| Compound | Symmetry | System | Method | Remark | Result |
|---|---|---|---|---|---|
| trigonal Nb3CrAl2C2 | P3m1, No. 156 | neutral aluminum-site vacancy (12-fold site), 32-atom cell | HSE12 | - | density of states within about 0.4 eV of the Fermi level 0.316 states/eV per atom |
| trigonal Ru2Co | P-3m1, No. 164 | - | LDA | - | magnetic moment 0.17 μB per atom |
| tetragonal Pd3AgCu2 | P4/mmm, No. 123 | neutral palladium-site vacancy (8-fold site), 24-atom cell, from the pure elements | PET-OMAD-S (machine-learned potential) | - | formation energy 1.32 eV |
| orthorhombic La2RhPdGe4 | Amm2, No. 38 | (110)-oriented surface, 4.6 Å film | r²SCAN | - | work function 3.67 eV |
| trigonal SrPtWO6 | P312, No. 149 | - | HSE06 | - | theoretical band gap 3.47 eV |
| TiO2-II | Pbcn, No. 60 | titanium-site manganese, 1 in 8 | LDA | doubtful: it includes the strain energy of another functional's geometry | substitution energy 4.35 eV |
| monoclinic TiAu9 | C2/m, No. 12 | - | PET-OMat-S (machine-learned potential) | without LO-TO splitting | highest zone-center phonon 188 cm⁻¹ |
| TiMoAlN | P63mc | W substituting for Mo, 1 in 8 | mBEEF | - | density of states within about 0.4 eV of the Fermi level 0.568 states/eV per atom |
| tetragonal Zr2Pt9Sn | P4/mmm, No. 123 | - | r²SCAN | - | lattice constant a 4.021 Å; lattice constant c 12.09 Å |
| La2Ni2Ga | C2/c | (010) surface, 11.0 Å film | HSE12 | doubtful: it includes the strain energy of another functional's geometry | surface energy 1.14 J/m² |
| tetragonal Ti2Ni2Sn | P42/mnm, No. 136 | neutral tin-site vacancy, 40-atom cell, from the pure elements | PBEsol | - | formation energy 3.60 eV |
| triclinic Zn5Te2SSe2 | P1, No. 1 | - | PET-MAD-S 1.6 (machine-learned potential) | - | bulk modulus 56 GPa |
| tetragonal PtNiSi | P4/nmm, No. 129 | silicon-site germanium, 1 in 8 | BEEF-vdW | - | substitution energy 0.81 eV |
| tetragonal Ca2NiN2 | I4/mmm, No. 139 | nickel-site palladium, 1 in 6 | r²SCAN | doubtful: two programs disagree under PBEsol | net spin moment of the cell 2 μB |
| cubic Sr2MgSn | Fm-3m, No. 225 | (110)-oriented surface, 14.2 Å film | rev-vdW-DF2 | doubtful: it includes the strain energy of another functional's geometry | surface energy 0.59 J/m² |
| monoclinic Cu8Al3 | C2/m, No. 12 | (100)-oriented surface, 11.9 Å film | HSE06 | - | work function 4.31 eV |
| orthorhombic Si5C | Cmc21, No. 36 | neutral carbon-site vacancy, 60-atom cell | HSE06 | doubtful: the average over energy may be far from the value at the Fermi level itself, and can even change the other way | density of states within about 0.4 eV of the Fermi level 0.028 states/eV per atom |
| Rh3Pt7 | C2/m | - | PBEsol | - | formation energy -0.01 eV per atom |
| tetragonal CaAlSi | I41md, No. 109 | - | HSE06 | doubtful: it includes the strain energy of another functional's geometry | formation energy -0.38 eV per atom |
| MgScGa | P63/mmc | (10-10) surface, 12.3 Å film | HSE12s | doubtful: it includes the strain energy of another functional's geometry | surface energy 1.67 J/m² |
| tetragonal AgZn4 | I4/m, No. 87 | (110)-oriented surface, 13.0 Å film | SCAN+rVV10 | - | density of states within about 0.2 eV of the Fermi level 0.305 states/eV per atom |
| hexagonal UCuGe | P-6m2, No. 187 | (11-20)-oriented surface, 6.1 Å film | PBEsol | - | surface energy 1.74 J/m² |
| L12 Pu3Ga | - | (311)-oriented surface, 5.4 Å film | PBEsol | not the ground state | mean distance to the nearest neighbour 2.940 Å; distance between the film's outermost nuclei 4.079 Å; shortest distance between two atoms 2.877 Å |
| hexagonal SnGe2C | P-6m2, No. 187 | neutral germanium-site vacancy (next to 1 C), 32-atom cell, from the pure elements | SevenNet-l3i5 (machine-learned potential) | - | formation energy 0.82 eV |
| orthorhombic Sr3Pd3Ga2Sn | Amm2, No. 38 | - | HSE06 | - | formation energy -0.73 eV per atom |
| tetragonal Ca2TaIr4Si3 | P-4m2, No. 115 | neutral silicon on the iridium site (site 1 of 3), 30-atom cell, from the pure elements | r²SCAN+rVV10 | doubtful: it includes the strain energy of another functional's geometry | formation energy 2.25 eV |
| rhombohedral TiGaF6 | R-3, No. 148 | - | r²SCAN | - | lattice constant a 5.065 Å; lattice constant c 13.45 Å |
| orthorhombic Ti5NbCo6 | Immm, No. 71 | (010)-oriented surface, 9.7 Å film | r²SCAN+rVV10 | - | work function 4.31 eV |
| Ti6GaC | R-3 | (11-20) surface, 7.7 Å film | LDA | - | work function 3.43 eV |
| rhombohedral Hf2NbMoC4 | R3m, No. 160 | - | HSE06 | doubtful: it includes the strain energy of another functional's geometry | formation energy -0.67 eV per atom |
| rhombohedral Ca4N2ClI | R-3m, No. 166 | - | HSE12s | - | theoretical band gap 3.46 eV |
| ScTe3 | Cmcm | sheet, 2 layers | HSE06+D3(BJ) | - | theoretical band gap 0.00 eV |